First-principles data

According to r²SCAN, InPd6NaO8 (space group Pm-3, #200) has a colour CIELAB (L*) of 67, a colour CIELAB (a*) of 2, a colour CIELAB (b*) of 1 and a colour CIELAB (C*) of 2.
At the r²SCAN level, Ti3Ta3Pt2 (space group Pmm2) shows a mean Bader charge (Ti) of 1.11 e, a mean Bader charge (Ta) of 0.51 e and a mean Bader charge (Pt) of -2.44 e.
At the r2SCAN+rVV10 level, C8H21Cl2NOPdS2 (space group P-1) shows a hole mass (along a) of 3.1 m_e and a hole mass (normal to the ac plane) of 29 m_e.
According to r2SCAN+U, Mn13Fe3O32 (space group C2/m) has an energy above hull of 120 meV/atom and a density of 4.43 g/cm³.